First-principles data

Crystal	Symmetry	System	Functional	Formation energy E_f [eV]
HfGeO4	I41/a	neutral O vacancy, O-rich	HSE06	4.3
Ba2N	R-3m	neutral N vacancy, N-rich	r2SCAN	2.3
Tl3HoSe3	P21/m	neutral Tl vacancy, Tl-rich	r²SCAN+rVV10	1.4
SnSr4N4	P-1	neutral V_N, N-rich chemical potentials	r2SCAN	1.1